Simulation summary

tetragonal MgF$_{2}$, Cu atom occupying a Mg lattice site (Cu$_\text{Mg}$), 1 in 8
functional: DFT-PBEsol
net spin magnetisation per cell: 1 Bohr magnetons
max. atomic spin moment m$_{s}$: 0.742 Bohr magnetons

α-Ge$_{3}$N$_{4}$, neutral vacant N site (Va$_\text{N}$) (site 3 of 4), 28-atom cell
functional: DFT-PBEsol
remark: doubtful
net spin magnetisation per cell: 0.499 Bohr magnetons
max. atomic spin moment m$_{s}$: 0.035 Bohr magnetons

Si6Ge5Sn [P3m1], neutral Ge interstitial, 36-atom cell
functional: DFT-r2SCAN
remark: doubtful
net spin magnetisation per cell: 0.348 Bohr magnetons
max. atomic spin moment m$_{s}$: 0.026 Bohr magnetons

Ni [Fm-3m], neutral O interstitial, 27-atom cell
functional: DFT-PBE
remark: doubtful
net spin magnetisation per cell: 17.7 Bohr magnetons

8H-SiC, P atom occupying a C lattice site (P$_\text{C}$) (site 2 of 4), 12.5% P
functional: DFT-r2SCAN
remark: doubtful
net spin magnetisation per cell: 0.200 Bohr magnetons
max. atomic spin moment m$_{s}$: 0.015 Bohr magnetons

Rb2Hf2O5 [P4/mmm], neutral Hf vacancy, 36-atom cell
functional: PW91
remark: doubtful: the moment doesn't fit the electron count, so bands are partly filled on this k-mesh
net spin magnetisation per cell: 2.894 Bohr magnetons
max. atomic spin moment m$_{s}$: 0.330 Bohr magnetons

SiGe5N8 [Pm], neutral N vacancy (site 3 of 8), 28-atom cell
functional: DFT-PBEsol
remark: doubtful
net spin magnetisation per cell: 0.165 Bohr magnetons
max. atomic spin moment m$_{s}$: 0.028 Bohr magnetons

wurtzite GaN [No. 186], neutral vacant Ga site (Va$_\text{Ga}$), 36-atom cell
functional: PBE+D3(BJ)
net spin magnetisation per cell: 2.998 Bohr magnetons
max. atomic spin moment m$_{s}$: 0.582 Bohr magnetons